Calculated properties

amorphous In-Ga-Zn oxide (In:Ga:Zn = 10:1:1), In atom (bonded to 5 O; to 6 O without the defect; 3.90 Å from the defect) at interstitial H (charge -1; as a hydroxyl; nearest metals In at 2.5 Å, In at 2.7 Å, In at 2.8 Å, Ga at 2.8 Å and Ga at 2.9 Å)
functional: r2SCAN meta-GGA
remark: such values missed their lab check, which had only other elements; a learned potential made the glass; it may ionize in a larger cell; metals trap two of the electrons, and in HSE06 such forms are almost never as stable as charge +1
QCC C_Q for In-115: -304 MHz
ηQ: 0.49

amorphous multicomponent oxide with In, Ga and Zn cations in a mole ratio of 3:2:1, In atom (bonded to 6 O at 2.10 to 2.41 Å), defect-free, quenched sample 3
functional: HSE06 on r2SCAN geometries
remark: such values missed their lab check, which had only other elements; a learned potential made the glass
QCC C_Q for In-115: -142 MHz

a-InGaO (In:Ga = 3:1), In atom (bonded to 5 O and 1 H; to 5 O without the defect; 2.09 Å from the defect) at an O vacancy with one H 2.6 Å away (charge -1; as H on metal; the missing O was bonded to 3 In; the metals nearest to the vacant site are In at 1.6 Å, In at 2.2 Å, In at 2.5 Å, In at 2.8 Å and Ga at 3.0 Å)
functional: LAK on r2SCAN geometries
remark: such values missed their lab check, which had only other elements; a learned potential made the glass; it may ionize in a larger cell; metals trap two of the electrons, and in HSE06 such forms are almost never as stable as charge +1
QCC C_Q for In-115: 200 MHz

amorphous InGaZnO4 generated with a cooling rate of 3 K/ps, In atom (bonded to 6 O; 3.48 Å from the defect) at an O vacancy with one H 3.6 Å away (charge -1; as H on metal; the missing O was bonded to 2 In and 1 Zn; the metals nearest to the vacant site are Zn at 1.4 Å, Ga at 1.5 Å, In at 2.4 Å, Zn at 2.9 Å and Zn at 3.5 Å)
functional: LAK on r2SCAN geometries
remark: such values missed their lab check, which had only other elements; a learned potential made the glass; metals trap two of the electrons, and in HSE06 such forms are almost never as stable as charge +1
QCC C_Q for In-115: -126 MHz

amorphous In-Zn oxide (In:Zn = 5:1), In atom (neighbours O at 2.07, 2.10, 2.34 and 2.52 Å; H at 1.80 Å; nearest metal In at 3.25 Å; 1.8 Å from the defect) at an O vacancy holding two H (charge 0; as two H on metals; the missing O was bonded to 2 In and 1 Zn; nearest metals Zn at 2.0 Å, In at 2.2 Å, In at 2.5 Å, Zn at 2.7 Å and In at 3.5 Å)
functional: HSE06 on r2SCAN geometries
remark: such values missed their lab check, which had only other elements; a learned potential made the glass; includes a lasting rearrangement of the glass
QCC C_Q for In-115: 385 MHz
ηQ: 0.40

a-InGaO (In:Ga = 1:2), In atom (bonded to 6 O; 3.04 Å from the defect) at an O vacancy with one H 2.7 Å away (charge -1; as H on metal; the missing O was bonded to 1 In and 2 Ga; the metals nearest to the vacant site are Ga at 0.8 Å, In at 2.3 Å, Ga at 2.8 Å, Ga at 3.2 Å and Ga at 3.5 Å)
functional: HSE06 on r2SCAN geometries
remark: such values missed their lab check, which had only other elements; a learned potential made the glass; metals trap two of the electrons, and in HSE06 such forms are almost never as stable as charge +1; the sign means little, as η is near 1
QCC C_Q for In-115: -302 MHz

amorphous multicomponent oxide with In, Ga and Zn cations in a mole ratio of 5:1:3, In atom (neighbours O at 2.12, 2.14, 2.18, 2.19, 2.44 and 2.59 Å; nearest metal Zn at 3.31 Å; 2.68 Å from the defect) at interstitial H (charge +1; as a hydroxyl; nearest metals In at 2.6 Å, In at 2.6 Å, In at 2.7 Å, In at 2.7 Å and In at 2.8 Å)
functional: HSE06 on r2SCAN geometries
remark: such values missed their lab check, which had only other elements; a learned potential made the glass
QCC C_Q for In-115: -199 MHz
ηQ: 0.42

amorphous multicomponent oxide with In, Ga and Zn cations in a mole ratio of 2:3:1, In atom (bonded to 5 O; to 6 O without the defect; 3.99 Å from the defect) at an O vacancy (charge 0; the missing O was bonded to 1 In, 2 Ga and 1 Zn; nearest metals In at 1.6 Å, Ga at 1.7 Å, Ga at 2.3 Å, Zn at 2.8 Å and Ga at 3.4 Å)
functional: LAK on r2SCAN geometries
remark: such values missed their lab check, which had only other elements; a learned potential made the glass
QCC C_Q for In-115: -151 MHz

amorphous In-Zn oxide (In:Zn = 1:3), In atom (bonded to 5 O; 2.68 Å from the defect) at interstitial H (charge +1; as a hydroxyl; nearest metals Zn at 2.2 Å, Zn at 2.5 Å, In at 2.7 Å, In at 2.8 Å and Zn at 2.8 Å)
functional: LAK on r2SCAN geometries
remark: such values missed their lab check, which had only other elements; a learned potential made the glass
QCC C_Q for In-115: -224 MHz

a-InZnO (In:Zn = 1:2), In atom (bonded to 6 O; to 5 O without the defect; 3.68 Å from the defect) at an O vacancy with one H 3.9 Å away (charge -1; as H on metal; the missing O was bonded to 1 In and 3 Zn; the metals nearest to the vacant site are In at 1.7 Å, Zn at 1.8 Å, In at 2.4 Å, In at 2.5 Å and Zn at 3.2 Å)
functional: r2SCAN meta-GGA
remark: such values missed their lab check, which had only other elements; a learned potential made the glass; it may ionize in a larger cell; metals trap two of the electrons, and in HSE06 such forms are almost never as stable as charge +1; includes a lasting rearrangement of the glass
QCC C_Q for In-115: -221 MHz
ηQ: 0.57

glassy In2O3, In atom (bonded to 5 O; to 6 O without the defect; 2.37 Å from the defect) at an O vacancy (charge +2; the missing O was bonded to 4 In; nearest metals In at 2.4 Å, In at 2.4 Å, In at 2.4 Å, In at 2.5 Å and In at 3.1 Å)
functional: LAK on r2SCAN geometries
remark: such values missed their lab check, which had only other elements; a learned potential made the glass
QCC C_Q for In-115: -387 MHz

a-InZnO (In:Zn = 2:1), In atom (bonded to 6 O; 3.82 Å from the defect) at an O vacancy holding one H (charge -1; as H on metal; the missing O was bonded to 3 In; nearest metals In at 1.9 Å, In at 2.0 Å, In at 2.7 Å, Zn at 3.0 Å and Zn at 3.1 Å)
functional: HSE06 on r2SCAN geometries
remark: such values missed their lab check, which had only other elements; a learned potential made the glass; it may ionize in a larger cell; metals trap two of the electrons, and in HSE06 such forms are almost never as stable as charge +1
QCC C_Q for In-115: -95 MHz